crystal  symmetry  method  remark  formation energy [eV/atom]  expt.
Y2GaAlO6  P-6m2  SevenNet-l3i5 (machine-learned potential)  -  -2.96  -
Sn2Ge3S5  C2/m  PBE  -  -0.28  -
Cs2Cu2Cl3Br3  Cm  PET-OMat-S (machine-learned potential)  -  -1.16  -
hafnium germanate (HfGeO4)  P-4m2  MS2  doubtful: it includes the strain energy of another functional's geometry  -2.35  -
FeB-type thorium monosilicide  -  r2SCAN  -  -0.73  formation enthalpy -128 kJ/mol (orthorhombic, 298 K)
K2P4S7  C2/c  PET-OMAD-S (machine-learned potential)  -  -0.47  -
NaBiHfTiO6  F-43m  PBEsol  -  -2.53  -
BaGd2PdO5  P4/mbm  PBE+U  -  -3.02  -
cubic ScPb2TaO6  -  PBE  -  -2.36  -
MoWCr2N2  P4mm  PET-OMat-S (machine-learned potential)  -  -0.24  -
Co3Pt2Si10  I4/mmm  r2SCAN  -  -0.44  -
MnFePt6  P4/mmm  PET-OMat-S (machine-learned potential)  -  -0.29  -
CoPt2Al  R3m  PET-OMat-S (machine-learned potential)  -  -0.33  -
Rb3NbO8  I-42m  PBEsol  -  -1.44  -
AuCuSb  P4/nmm  MACE-MPA-0 (machine-learned potential)  doubtful: it relaxed to a cell whose proportions differ from the given one's by over 8%  0.05  -
Rb4TiSe4  P-43m  MACE-MPA-0 (machine-learned potential)  -  -1.19  -